Simulation summary

formula; symmetry; system; theory; remark; result
dissociative electron ionisation of an isolated CrO2F molecule giving neutral CrOF, O⁺ and 2 outgoing electrons; -; -; ωB97M-V//ωB97X-D3(BJ); "not checked against measurements; the double hybrid and the other functionals disagree"; thermochemical threshold at 0 K 18.03 eV
single Co adatom on one layer of pseudomorphic Cu on Ru(0001); -; -; r²SCAN+rVV10; "not checked against measurements; a lower route may have been missed; the added element's arrangement is assumed"; adatom–substrate atom exchange barrier 0.375 eV
Si(100)-(2×1) with H-Si-Si-H surface dimers (one H per dimer atom); -; dicarbonyl(methylcyclopentadienyl)(nitrosyl)molybdenum adsorbed, 1.18 nm² cell; ωB97M-V//r²SCAN+rVV10; not checked against measurements; molecular adsorption energy, E(surface + molecule) − E(surface) − E(molecule) -0.71 eV
α-quartz SiO2; P3221; P_Si, charge 0, spin 1/2, about C2 symmetry, nucleus: O with 1 Si at 1.62 Å and 1 P at 1.67 Å, 1.67 Å from the atom with the most spin, mean of 2 alike; r²SCAN on HSE06 geometries; this charge is never the stable one; "¹⁷O CQ -5.94 MHz; net unpaired spin inside the atomic Voronoi polyhedron 0.176 electrons"